Simulation summary

SCAN predicts that LiNbO3-type MgTiO3 (R3c) (remark: doubtful) has an electron band mass of 1.86 m_0.
HLE17 predicts that Ba4AgAuO4F2 (C2/m) (remark: doubtful) has an electron band mass of 1.58 m_0.